Calculated properties

Within PET-OMAD-S (machine-learned potential), CsBiRe2O8 (space group P-3m1) (+1.5% biaxial strain in the (0001) plane) is found to have a total energy per atom referenced to zero strain of 0.956 meV per atom and an average in-plane stress (tensile positive) of 0.463 GPa.

Within GFN1-xTB (tight binding), GaAlP₂ (space group No. 115) (ε_biax = +1.5% in the (001) plane, all other strains zero) is found to have a total energy per atom referenced to zero strain of 4.629 meV per atom and an average in-plane stress (tensile positive) of 2.175 GPa.